Simulation summary

| formula | case | functional | remark | result |
|---|---|---|---|---|
| short-circuited Pt/o-Hf$_{0.5}$Zr$_{0.5}$O$_{2}$/Pt heterostructure (polar Pca2_1 phase, all layers (111)-oriented) | 6 cation planes thick, ordered alloy, fcc Pt strained to fit the film, abrupt single-domain model, polarization counted from cubic fluorite, with 1/2 O removed and 1/2 N added for each outermost cation at its top interface, polarized toward the top interface, at the interface that the polarization points away from | r²SCAN+rVV10 | not checked against measurements; an electrode reconstructed | interlayer spacing between the last cation layer of the film and the first electrode layer 3.01 Å; electrode rumpling (first atomic layer) 0.16 Å; net Bader charge on the half of the electrode adjacent to the interface 0.31 e/nm²; average Bader charge of the film's outermost O atoms -1.21 e; Δz$_{max}$ of the film's O beyond its outermost cations 1.08 Å |
| a shorted capacitor of wurtzite Al0.67Sc0.33N (0001) between Mo(110) electrodes | 8 cation planes thick, ordered alloy with zigzag chains of the rarer cation, bcc Mo strained to fit the film, abrupt single-domain model, with 1/3 N removed for each outermost cation at its top interface, polarized away from the top interface, at the interface that the polarization points away from | r²SCAN+rVV10 | not checked against measurements | interlayer spacing between the last cation layer of the film and the first electrode layer 2.41 Å; electrode rumpling (first atomic layer) 0.57 Å; net Bader charge on the half of the electrode adjacent to the interface 0.29 e/nm²; average Bader charge of the film's outermost N atoms -2.00 e; Δz$_{max}$ of the film's N beyond its outermost cations 0.75 Å |
| short-circuited VN(111)/GaN(0001)/VN(111) capacitor with a wurtzite film and V-terminated electrodes | 8 cation planes thick, rock-salt VN strained to fit the film, single domain, at the interface that the polarization points toward | r²SCAN+rVV10 | not checked against measurements; an interface reacted; the film reconstructed here | interlayer spacing between the last cation layer of the film and the first electrode layer 2.59 Å; electrode rumpling (first atomic layer) 0.38 Å; net Bader charge on the half of the electrode adjacent to the interface 5.17 e/nm²; average Bader charge of the film's outermost N atoms -1.54 e; Δz$_{max}$ of the film's N beyond its outermost cations 1.48 Å |
| zero-bias junction of FE Hf$_{0.5}$Zr$_{0.5}$O$_{2}$(001) (Pca2_1) with Ti-terminated TiN(111) on both sides | 8 cation planes thick, ordered alloy, rock-salt TiN strained to fit the film, abrupt single-domain model, polarization counted from cubic fluorite, with Al in place of the metal of the electrode's first plane at its top interface, polarized toward the top interface, at the interface that the polarization points toward | r²SCAN+rVV10 | not checked against measurements; the film became distorted at an interface; the film reconstructed here | interlayer spacing between the last cation layer of the film and the first electrode layer 2.66 Å; electrode rumpling (first atomic layer) 0.36 Å; net Bader charge on the half of the electrode adjacent to the interface 5.47 e/nm²; average Bader charge of the film's outermost O atoms -1.51 e; Δz$_{max}$ of the film's O beyond its outermost cations 1.71 Å |
| wurtzite Al$_{0.86}$B$_{0.14}$N(0001) capacitor with shorted WSi$_{2}$(110) electrodes | 8 cation planes thick, ordered alloy with zigzag chains of the rarer cation, tetragonal WSi2 strained to fit the film, single domain, at the interface that the polarization points toward | r²SCAN+rVV10 | not checked against measurements; an interface reacted | interlayer spacing between the last cation layer of the film and the first electrode layer 2.49 Å; electrode rumpling (first atomic layer) 0.18 Å; net Bader charge on the half of the electrode adjacent to the interface -5.14 e/nm²; average Bader charge of the film's outermost N atoms -2.35 e; Δz$_{max}$ of the film's N beyond its outermost cations -0.03 Å |